underdense amorphous InGaZnO$_{4}$ of density 5.53 g/cm³, O atom (bonded to 1 In and 2 Zn; to 2 In and 2 Zn without the defect; 3.35 Å from the defect) at interstitial H (charge +1; as a hydroxyl; nearest metals In at 2.6 Å, Ga at 2.6 Å, In at 3.0 Å, Ga at 3.0 Å and Zn at 3.5 Å) by HSE06 on r2SCAN geometries (remark: such values missed their lab check; a learned potential made the glass; includes a lasting rearrangement of the glass) => quadrupole coupling C_Q of ¹⁷O 2.95 MHz